Simulation summary

Li3H3As2 (Pm) by N12 -> volume 15.6 Å³/atom
Ta2V3Re (R-3m) by r²SCAN -> volume 15.2 Å³/atom